- Ba8Ag2Au (C2/m): r2SCAN V/N 52.1 A^3/atom
- monoclinic Lu5 O12 Os2 (C2/m): r2SCAN shifted to the HSE06 gap calculated blueshift of the absorption onset from the bandgap 0.02 eV, threshold energy for direct absorption of 10 per micrometer 1.93 eV, α_dir(589 nm) 19 per μm, photovoltaic efficiency limit of a 0.5 μm film from direct optical transitions 26.1 %